Simulation summary

compound, case, functional, remark, "common logarithm of the net per-site reaction rate in s⁻¹ at 150 °C, competition from other reactions ignored", "common logarithm of the net per-site reaction rate in s⁻¹ at 250 °C, competition from other reactions ignored", "common logarithm of the net per-site reaction rate in s⁻¹ at 350 °C, competition from other reactions ignored"
a-SiO2 (4.1 OH/nm²), "reaction O-H* + HfCl4 → O-HfCl3* + HCl at a full inhibitor layer of (dimethylamino)trimethylsilane (bound by SiMe3(NMe2) + H* → SiC3H9* + C2H7N; 2.8 per nm²), less one molecule per cell,, at a gas pressure of 10 Pa, in a 1.45 nm² simulation cell", transition-state theory on ωB97M-V//r2SCAN+rVV10, not checked against measurements; one patch of a glass that a learned potential made; the slab has a lower form; with estimated vibrations, 2.8, 2.2, 1.8